Q: What does rev-vdW-DF2 give for Zr5Si4 (P4_12_12)?
A: The ω_max (no LO–TO splitting) is 396 cm-1, the zero-point vibrational energy (ZPVE) is 0.042 eV per atom and the phonon entropy at 298 K per mole of formula units is 235.3 J/(mol K).

Q: What does rev-vdW-DF2 give for Nb3Cl8 (P-3m1) (remark: open d shells are described poorly without a U)?
A: The ω_max (no LO–TO splitting) is 396 cm-1, the zero-point vibrational energy (ZPVE) is 0.040 eV per atom and the phonon entropy at 298 K per mole of formula units is 312.0 J/(mol K).